Calculated properties

Calculations on RbLaCu2F8 (I422) with r²SCAN shifted to the HSE06 gap yield a long-wavelength refractive index of 1.48, a high-frequency dielectric constant of 2.20, a n(589 nm) of 1.49, a long-wavelength Δn of 0.018, a birefringence at 589 nm of 0.019 and an Abbe's number of 79.
Calculations on Rb2U3NbO12 (C2/m) with r²SCAN+U shifted to the HSE06 gap yield a long-wavelength refractive index of 1.98, a high-frequency dielectric constant of 3.94, a n(589 nm) of 2.05, a long-wavelength Δn of 0.016, a birefringence at 589 nm of 0.016 and an Abbe's number of 20.
Calculations on RbPbPdF6 (Imma) with r²SCAN shifted to the HSE06 gap yield a long-wavelength refractive index of 1.72, a high-frequency dielectric constant of 2.96, a n(589 nm) of 1.80, a long-wavelength Δn of 0.117, a birefringence at 589 nm of 0.237 and an Abbe's number of 9.1.
Calculations on Li2CaNpSe4 (P2/m) with r²SCAN shifted to the HSE06 gap yield a long-wavelength refractive index of 2.46, a high-frequency dielectric constant of 6.04, a n(589 nm) of 2.75, a long-wavelength Δn of 0.172, a birefringence at 589 nm of 0.220 and a direct absorption edge (α = 1 μm⁻¹) of 2.23 eV.
Calculations on C10H13Cl2N3O4 (P-1) with r²SCAN+rVV10 shifted to the HSE06 gap yield a long-wavelength refractive index of 1.74, a high-frequency dielectric constant of 3.04, a n(589 nm) of 1.79, a long-wavelength Δn of 0.300, a birefringence at 589 nm of 0.345 and an Abbe's number of 24.
Calculations on Li3NpSe4 (P2/c) with r²SCAN shifted to the HSE06 gap yield a long-wavelength refractive index of 3.41, a high-frequency dielectric constant of 11.6, a n(589 nm) of 2.63, a long-wavelength Δn of 0.974, a birefringence at 589 nm of 0.483 and a direct absorption edge (α = 1 μm⁻¹) of 0.98 eV.
With r²SCAN+rVV10 shifted to the HSE06 gap, we obtain for Tl2PbBr2F2 (I4/mmm) a long-wavelength refractive index of 2.13, a high-frequency dielectric constant of 4.55, a n(589 nm) of 2.23, a long-wavelength Δn of 0.192, a birefringence at 589 nm of 0.238 and an Abbe's number of 15.
With r²SCAN shifted to the HSE06 gap + spin-orbit coupling, we obtain for Bi2Se2S (R3m) a long-wavelength refractive index of 4.37, a high-frequency dielectric constant of 19.1, a n(589 nm) of 5.23, a long-wavelength Δn of 0.422, a birefringence at 589 nm of 0.213 and a direct absorption edge (α = 1 μm⁻¹) of 0.55 eV.
Calculations on Ba3BeON2 (P4/mmm) with r²SCAN shifted to the HSE06 gap yield a long-wavelength refractive index of 2.25, a high-frequency dielectric constant of 5.07, a n(589 nm) of 2.32, a long-wavelength Δn of 0.238, a birefringence at 589 nm of 0.186 and a direct absorption edge (α = 1 μm⁻¹) of 1.52 eV.
Calculations on BiMg2O2(AsO4) (Cmcm) with r²SCAN shifted to the HSE06 gap yield a long-wavelength refractive index of 1.87, a high-frequency dielectric constant of 3.49, a n(589 nm) of 1.91, a long-wavelength Δn of 0.069, a birefringence at 589 nm of 0.079 and an Abbe's number of 33.
When Tl2Co(SeO4)2·6H2O (P21/c) is measured, the refractive index is 1.6535 (at 589 nm, middle principal value) and the size of the birefringence is 0.0148 (monoclinic Tutton's salt, single crystal, at 589 nm). With r²SCAN+U shifted to the HSE06 gap, we obtain for Tutton salt Tl2Co(SeO4)2·6H2O a long-wavelength refractive index of 1.70, a high-frequency dielectric constant of 2.88, a n(589 nm) of 1.72, a long-wavelength Δn of 0.009, a birefringence at 589 nm of 0.009 and an Abbe's number of 38.
Calculations on LaPrO2Br2 (P4mm) with r²SCAN+rVV10 shifted to the HSE06 gap yield a long-wavelength refractive index of 2.06, a high-frequency dielectric constant of 4.23, a n(589 nm) of 2.10, a long-wavelength Δn of 0.042, a birefringence at 589 nm of 0.043 and an Abbe's number of 36.
Calculations on RbKCuBr4 (P21/m) with r²SCAN+rVV10 shifted to the HSE06 gap yield a long-wavelength refractive index of 2.00, a high-frequency dielectric constant of 4.01, a n(589 nm) of 2.31, a long-wavelength Δn of 0.555, a birefringence at 589 nm of 1.270 and a direct absorption edge (α = 1 μm⁻¹) of 1.85 eV.
Calculations on KMgSbTe3 (P21/m) with r²SCAN+rVV10 shifted to the HSE06 gap yield a long-wavelength refractive index of 3.06, a high-frequency dielectric constant of 9.38, a n(589 nm) of 4.35, a long-wavelength Δn of 0.525, a birefringence at 589 nm of 2.127 and a direct absorption edge (α = 1 μm⁻¹) of 1.82 eV.
With r²SCAN+rVV10 shifted to the HSE06 gap, we obtain for YAuTe2 (P-421m) a long-wavelength refractive index of 3.44, a high-frequency dielectric constant of 11.9, a n(589 nm) of 4.28, a long-wavelength Δn of 0.219, a birefringence at 589 nm of 0.116 and a direct absorption edge (α = 1 μm⁻¹) of 0.89 eV.
Calculations on RbWOBr4 (C2/m) with r²SCAN+U+rVV10 shifted to the HSE06 gap yield a long-wavelength refractive index of 2.32, a high-frequency dielectric constant of 5.36, a n(589 nm) of 2.61, a long-wavelength Δn of 0.089, a birefringence at 589 nm of 1.024 and a direct absorption edge (α = 1 μm⁻¹) of 1.54 eV.
With r²SCAN+rVV10 shifted to the HSE06 gap, we obtain for CsNaHfBr6 (P-31c) a long-wavelength refractive index of 1.74, a high-frequency dielectric constant of 3.02, a n(589 nm) of 1.78, a long-wavelength Δn of 0.003, a birefringence at 589 nm of 0.003 and an Abbe's number of 23.
With r²SCAN shifted to the HSE06 gap, we obtain for NaH3As2O7 (C2/m) a long-wavelength refractive index of 1.63, a high-frequency dielectric constant of 2.65, a n(589 nm) of 1.64, a long-wavelength Δn of 0.018, a birefringence at 589 nm of 0.019 and an Abbe's number of 57.
Calculations on V5O9 (P1) with r²SCAN+U shifted to the HSE06 gap yield a long-wavelength refractive index of 2.92, a high-frequency dielectric constant of 8.54, a n(589 nm) of 3.34, a long-wavelength Δn of 0.412, a birefringence at 589 nm of 1.016 and a direct absorption edge (α = 1 μm⁻¹) of 1.46 eV.
Calculations on Ba2LaNbO6 (I4/m) with r²SCAN shifted to the HSE06 gap yield a long-wavelength refractive index of 2.06, a high-frequency dielectric constant of 4.25, a n(589 nm) of 2.11, a long-wavelength Δn of 0.021, a birefringence at 589 nm of 0.022 and an Abbe's number of 31.
Calculations on Ga3AlO6 (R-3) with r²SCAN shifted to the HSE06 gap yield a long-wavelength refractive index of 1.86, a high-frequency dielectric constant of 3.48, a n(589 nm) of 1.89, a long-wavelength Δn of 0.024, a birefringence at 589 nm of 0.024 and an Abbe's number of 57.
Calculations on Ba2ThTcO6 (Fm-3m) with r²SCAN shifted to the HSE06 gap yield a long-wavelength refractive index of 2.13, a high-frequency dielectric constant of 4.53, a n(589 nm) of 2.20, an Abbe's number of 21, a direct absorption edge (α = 1 μm⁻¹) of 3.56 eV and a computed blueshift of the absorption onset from the bandgap of 0.90 eV.
Calculations on RbInP2O7 (P21/c) with r²SCAN shifted to the HSE06 gap yield a long-wavelength refractive index of 1.58, a high-frequency dielectric constant of 2.51, a n(589 nm) of 1.60, a long-wavelength Δn of 0.010, a birefringence at 589 nm of 0.011 and an Abbe's number of 75.
Calculations on Sr2BiIrO6 (R-3) with r²SCAN shifted to the HSE06 gap yield a long-wavelength refractive index of 3.20, a high-frequency dielectric constant of 10.3, a n(589 nm) of 1.87, a long-wavelength Δn of 0.378, a birefringence at 589 nm of 1.114 and a direct absorption edge (α = 1 μm⁻¹) of 1.36 eV.